Computed values

Q: What does SCAN give for BaMgBiH in P3m1?
A: The direction-averaged hole mass mh (harmonic mean) is 0.541 m_e.

Q: What does HISS give for S7Se3Sn3Zr2 in Cm, No. 8 (remark: doubtful)?
A: The direction-averaged hole mass mh (harmonic mean) is 0.724 m_e.

Task: estimate the DFT (PBEsol) result for Cl6MgMnRb in C2, No. 5 (remark: doubtful).
Answer: direction-averaged hole mass mh (harmonic mean) 9.287 m_e

Q: What does r²SCAN+D3(BJ) give for AlN2Y in Pna21, No. 33?
A: The direction-averaged hole mass mh (harmonic mean) is 1.080 m_e.

Q: What does DFT (r2SCAN) give for Al5P4Sb in I-4?
A: The direction-averaged hole mass mh (harmonic mean) is 0.353 m_e.

Q: What does WC give for Al2SSeTe in Cc, No. 9 (remark: doubtful)?
A: The direction-averaged hole mass mh (harmonic mean) is 1.600 m_e.

Q: What does DFT (PBEsol) give for a freestanding sheet of GeO6Pd2 in C2/m, No. 12 (3 layers)?
A: The direction-averaged hole mass mh (harmonic mean) is 2.164 m_e.

Task: estimate the DFT (r2SCAN) result for ordered Mg0.25Zn0.75Se0.75Te0.25 in P3m1, No. 156.
Answer: direction-averaged hole mass mh (harmonic mean) 0.329 m_e

Task: estimate the DFT (PBEsol) result for strontium orthogermanate in I4/mmm, No. 139 (remark: doubtful: it relaxed to a cell whose proportions differ from the given one's by over 8%).
Answer: direction-averaged hole mass mh (harmonic mean) 1.288 m_e

Task: estimate the DFT (r2SCAN) result for Ba3Bi2SSr in Immm, No. 71 (remark: doubtful).
Answer: direction-averaged hole mass mh (harmonic mean) 0.560 m_e

Task: estimate the DFT (PBEsol) result for Rb2CdSbH in P21/m (remark: doubtful).
Answer: direction-averaged hole mass mh (harmonic mean) 2.084 m_e

Task: estimate the DFT (LDA) result for AlAs4GaSiZn in I-4, No. 82.
Answer: direction-averaged hole mass mh (harmonic mean) 0.176 m_e, Voigt–Reuss–Hill shear modulus 45.56 GPa, Young's modulus E in the Hill approximation 114.0 GPa, maximum zone-centre vibrational frequency of the computational cell 388.2 cm-1, ΔE_mix vs. I-42m ZnGa2SiAs4 and I-42m ZnAl2SiAs4 1.009 meV atom⁻¹ and isotropic Poisson ratio (VRH) 0.252

Task: estimate the r²SCAN+rVV10 result for InS3Sc in Cmc21, No. 36.
Answer: direction-averaged hole mass mh (harmonic mean) 0.773 m_e

Q: What does r²SCAN+D3(BJ) give for S3Se5Sn3Ti in Pm, No. 6 (remark: doubtful)?
A: The direction-averaged hole mass mh (harmonic mean) is 0.786 m_e.

Q: What does hybrid DFT (HSE06) give for GeOSr3 in Imma, No. 74?
A: The direction-averaged hole mass mh (harmonic mean) is 0.118 m_e.

Q: What does TASK give for a freestanding sheet of ClSbTe in P3m1, No. 156 (1 layer)?
A: The direction-averaged hole mass mh (harmonic mean) is 1.067 m_e.

Q: What does DFT (r2SCAN) give for ordered Ba2Sn0.75Ge0.25P2 in P1, No. 1 (remark: doubtful)?
A: The direction-averaged hole mass mh (harmonic mean) is 0.660 m_e.

Q: What does DFT (PBEsol) give for AgCl6CoCs2 in P-3m1, No. 164?
A: The direction-averaged hole mass mh (harmonic mean) is 3.335 m_e.

Task: estimate the WC result for O8Pb2SrV2 in R-3m, No. 166.
Answer: direction-averaged hole mass mh (harmonic mean) 1.198 m_e

Q: What does DFT (r2SCAN) give for Hf2SnSiO8 in Imm2?
A: The direction-averaged hole mass mh (harmonic mean) is 1.694 m_e, the Voigt–Reuss–Hill shear modulus is 107.8 GPa, the Young's modulus E in the Hill approximation is 280.0 GPa, the ΔE_mix vs. Immm Sn3SiO8 and Immm Hf3SiO8 is 18.86 meV atom⁻¹, the isotropic Poisson ratio (VRH) is 0.299 and the longitudinal wave velocity of the polycrystalline aggregate is 6.923 km s⁻¹.

Q: What does DFT (PBEsol) give for AgAuHgO4 in P-1?
A: The direction-averaged hole mass mh (harmonic mean) is 2.144 m_e and the ΔE_mix vs. I41/a Ag2HgO4 and I41/a Au2HgO4 is -4.765 meV atom⁻¹.

Q: What does DFT (LDA) give for a freestanding sheet of indium monotelluride in R-3m, No. 166 (2 layers)?
A: The direction-averaged hole mass mh (harmonic mean) is 1.662 m_e.

Q: What does TASK give for ordered RbAlSe1.5S0.5 in P1, No. 1?
A: The direction-averaged hole mass mh (harmonic mean) is 1.680 m_e and the median optical transition energy is 8.753 eV.

Task: estimate the DFT (LDA) result for Mo3S3SeTe2 in Cm, No. 8.
Answer: direction-averaged hole mass mh (harmonic mean) 1.123 m_e

Task: estimate the DFT (r2SCAN) result for Cd2TeSe in P3m1.
Answer: direction-averaged hole mass mh (harmonic mean) 0.235 m_e

Task: estimate the DFT (r2SCAN) result for BaRa3Te4 in Pm-3m, No. 221.
Answer: direction-averaged hole mass mh (harmonic mean) 0.438 m_e, Voigt–Reuss–Hill shear modulus 16.59 GPa, Young's modulus E in the Hill approximation 41.81 GPa, ΔE_mix vs. Fm-3m RaTe and Fm-3m BaTe 5.125 meV atom⁻¹, isotropic Poisson ratio (VRH) 0.260 and longitudinal wave velocity of the polycrystalline aggregate 2.957 km s⁻¹

Task: estimate the DFT (PBEsol) result for Au2HgO4 in I41/a, No. 88.
Answer: direction-averaged hole mass mh (harmonic mean) 2.202 m_e

Q: What does DFT (LDA) give for ordered Mg0.2Zn0.8Se0.2Te0.8 in Cm, No. 8?
A: The direction-averaged hole mass mh (harmonic mean) is 0.205 m_e.

Task: estimate the TASK result for CuNaS4SnZn in I-4, No. 82.
Answer: direction-averaged hole mass mh (harmonic mean) 0.852 m_e

Task: estimate the DFT (r2SCAN) result for AgAuCaGeS4 in C2, No. 5.
Answer: direction-averaged hole mass mh (harmonic mean) 0.498 m_e

Task: estimate the r²SCAN+D3(BJ) result for niobium pentoxide in P21/m, No. 11.
Answer: direction-averaged hole mass mh (harmonic mean) 3.597 m_e

Task: estimate the DFT (r2SCAN) result for H2HfSe2 in C2/m, No. 12.
Answer: direction-averaged hole mass mh (harmonic mean) 0.298 m_e